DFT results

| Formula | Space group | Case | Theory | Remark | Result |
|---|---|---|---|---|---|
| RhAuS₂ | P6₃/mmc, hexagonal | - | PBEsol | - | bulk modulus 118 GPa |
| ordered Cd₀.₅Zn₀.₅Te | P-4m2, tetragonal | +1% strain applied along the [110] axis | AM05 | - | electron effective mass 0.07 electron masses |
| FeCr₃Ta₂ | R-3m, rhombohedral | - | PBEsol | - | magnetic moment 0.22 μB per atom |
| ordered MnHgS₁.₅Te₀.₅ | Pmmm, orthorhombic | - | LDA | not the ground state | density of states within about 0.2 eV of the Fermi level 0.254 states/eV per atom; spin polarisation near the Fermi level 48.30 %; largest spin moment on one atom 4.539 μB |
| Zr₂La₂S₇ | Fd-3m, cubic | - | r2SCAN | - | Poisson's ratio (Hill average) 0.312; longitudinal speed of sound in a polycrystal 5.516 km/s; transverse speed of sound in a polycrystal 2.886 km/s; elastic Debye temperature 328.9 K |
| PbZnTa₄C₂ | P-6m2, hexagonal | - | PET-OMAD-S (machine-learned potential) | - | shear modulus (Hill average) 70.84 GPa; Young's modulus (Hill average) 186.2 GPa; elastic constant C11 268.8 GPa; elastic constant C12 108.6 GPa; elastic constant C13 125.9 GPa; elastic constant C33 243.7 GPa |
| ordered CuGaS₀.₅Te₁.₅ | P1, triclinic | P1 ordered phase, 50% dissimilar pairs | PBEsol | - | energy relative to the C2 order 0.000 meV/atom |
| BiAg₃Se₄ | Pmm2, orthorhombic | - | r2SCAN | - | density of states within about 0.4 eV of the Fermi level 0.661 states/eV per atom; energy relative to the I-42m order 41.40 meV/atom |
| Ti₅C₆ | Cmmm, orthorhombic | - | r2SCAN | - | density of states within about 0.4 eV of the Fermi level 0.341 states/eV per atom |
| In₅Pd₂Ba | Immm, orthorhombic | - | r2SCAN | - | density 7.819 g/cm³; mean distance to the nearest neighbour 2.792 Å; lattice constant a 4.483 Å; lattice constant b 7.979 Å; lattice constant c 10.98 Å; mean distance from the In site to its first shell of neighbours 3.057 Å |
| AlB₅N₅P | P-6m2, hexagonal | - | HSE06 | - | calculated band gap 0.79 eV |
| Ni₄PtFe | C2/m, monoclinic | shear strain of +1.8% between the [001] and [010] directions | BEEF-vdW | - | magnetic moment 0.94 μB per atom |
| In₂Sn₃Se₃Te₃ | C2/m, monoclinic | - | HSE06 | - | calculated band gap 0.00 eV |
| Ga3AlNAs3 | Pmm2 | - | r2SCAN | - | formation energy -0.42 eV per atom |
| Ni2Co4Al3 | P-3m1 | - | PBEsol | without LO-TO splitting | highest zone-center phonon 400 cm⁻¹ |
| SnCo₄Nb₈Sb₃ | Cm, monoclinic | -3.6% (100) biaxial strain, out-of-plane dimension fixed | HSE06 | - | density of states within about 0.4 eV of the Fermi level 0.425 states/eV per atom; energy relative to the unstrained cell 59.71 meV/atom; mean in-plane stress, positive in tension -16.89 GPa |